Task: estimate the PBE+D3(BJ) result for the (10$\bar{1}$0) surface of ordered CuIn$_{0.5}$Al$_{0.5}$O$_2$ (space group P$\bar{3}$m1) (t$_{film}$ = 8.0 Å).
Answer: ionization potential 4.87 eV

Q: What does GGA-PBE give for the (100) surface of β-Ga$_2$O$_3$ (t$_{film}$ = 18.2 Å)?
A: The ionization potential is 7.03 eV.

Task: estimate the DFT-LDA result for a sheet of Cd$_2$SbPO$_6$ (remark: doubtful).
Answer: ionization potential 6.61 eV

Task: estimate the GGA-PBEsol result for the (0001) surface of Lu$_2$S$_3$ (space group R$\bar{3}$c) (t$_{film}$ = 12.0 Å).
Answer: ionization potential 7.12 eV